First-principles data

B2 PtAl (Pm-3m) / DFT (LDA) / density of electronic states g(E) within roughly 0.2 eV on either side of the Fermi level 0.325 states/eV per atom / mean Fermi velocity ⟨vF⟩ 10.29 10⁵ m/s
Fe3Co5 (Pmm2) / TPSS / density of electronic states g(E) within roughly 0.2 eV on either side of the Fermi level 0.764 states/eV per atom / spin polarization P close to the Fermi level -57.78 % / maximum spin magnetic moment on a single atom 2.615 μ_B